rutile TiO₂ with 2 Ti replaced by Sc and 1 by W in a supercell of 16 formula units, lowest arrangement found, stress-free, space group Cm
functional: r2SCAN+rVV10
remark: not checked against measurements; the rutile cell can't hold a distortion that may lower it
effective number of nearest neighbors around W: 6
largest W displacement magnitude u_max from ideal positions: 0.05 Å
mean bond distance around Sc: 2.070 Å
minimum bond length around Sc: 2.032 Å
effective number of nearest neighbors around Sc: 6
largest Sc displacement magnitude u_max from ideal positions: 0.03 Å